Simulation summary

PtAl [P2₁3], N–vacancy complex (Nᵢ–V_Al) by PBEsol + defect scattering theory (remark: not checked against measurements; only the initial slope, as a whole at.% may add far less; spin-orbit coupling would change it; only metastable, as the same atoms are lower as a pair; another form has nearly the same energy) -> residual resistivity in the dilute limit 120 μΩ cm per at.%
the reaction chd* → cyclo[CH2CHCHCHCHCH]* + H* on Ir(111) precovered with 1.9 (MeCp) per nm², 1.61 nm² cell, chd: 1,3-cyclohexadiene by harmonic transition-state theory on RPBE//rev-vdW-DF2 (remark: any barrier to entering the layer is left out; may be too fast, as any rise to the separated fragments isn't counted) -> log10 of the reaction probability per collision from the gas (300 °C, if the layer doesn't block it) -11.3
ZrO₂ (zirconia) [Pca2₁], Fe at an interstitial site (Feᵢ) by HSE06 (remark: a lower state may be missing; this method missed its lab check on levels) -> emission width at 300 K (hole capture at charge +1) 0.64 eV
V_O with 2 N substituting for 2 adjacent O, near the amorphous La₂O₃/amorphous SiO₂ interface, a-La₂O₃ side of interface 1, d = 1.8 Å by TASK (remark: one site in one model; a metastable level in HSE06; the glass itself may hold the carrier; the defect moves or rebonds away from this site; includes a wider rearrangement of the stack; the same calculation in HSE06 missed its lab check) -> transition level above valence band of amorphous La2O3 (0/-1) 4.25 eV, transition level above valence band of amorphous La2O3 (-1/-2) 4.12 eV
non-crystalline In–Ga–Zn oxide with [In]:[Ga]:[Zn] = 3:2:1, O atom (bonded to 2 In and 2 Ga; 2.61 Å from the defect) at interstitial H (charge -1; as H on metal; nearest metals In at 1.8 Å, Ga at 2.5 Å, Zn at 2.7 Å, In at 3.0 Å and Ga at 3.1 Å) by r²SCAN (remark: not checked against measurements; a learned potential made the glass; usually not the lowest form at this charge; without the cell's charged background, about 0.2 eV higher per unit of positive charge; with the core hole its sign may differ) -> initial-state O 1s binding-energy shift (relative to its element's mean in the defect-free film) -0.05 eV, initial-state O 1s binding-energy shift (relative to the same atom without the defect) -0.49 eV
F-decorated V_O near the interface of HfO₂/SiO₂/Si(001), 0.1 Å inside the amorphous SiO₂ layer from interface 1, the top (001) Si face by r²SCAN (remark: one site in one model; the same calculation in HSE06 missed its lab check) -> transition level above valence band of Si (+1/-1) 0.60 eV
clean Rh(111), band of the antisymmetric Rh-N stretch of N bonded to two C and two Rh (mixed with the skeletal bend at N bonded to two C and two Rh; one mode per cell) at the reacting site after the step SiMe3(NMe2) → SiMe3* + NMe2*, slab model with a cell area of 1.0 nm² by r2SCAN+rVV10 (remark: not checked against measurements; the product may have lower forms) -> infrared intensity (per cell, field normal to the surface) 0.0 km/mol
ZnO (P63mc) with P on 6.25% of the Zn sites (2.6×10²¹ cm⁻³), periodic array of neutral dopants, at the undoped r2SCAN lattice, site symmetry m, no spin-orbit coupling by HSE06 on r2SCAN geometries (remark: not checked against measurements) -> theoretical band gap of the undoped host 2.514 eV